Simulation summary

crystal  space group  system  theory  remark  result
LaLuCu2O6  R32, #155  at a pressure of 4 GPa  r2SCAN-L  -  volume 11 Å³ per atom
CH3Cl  Cmc21, #36  -  HSE06+D3  doubtful  harmonic mean of the directional hole effective masses 2.181 m0